{"compound": "Zr₄SiGe", "space_group": "Imma", "method": "HSE06", "theoretical electronic band gap [eV]": 0.00}
{"compound": "FeSi", "space_group": "Pm-3m", "system": "+1% biaxial strain in the (001) plane", "method": "HSE06", "cell volume per atom [Å3/atom]": 10.1}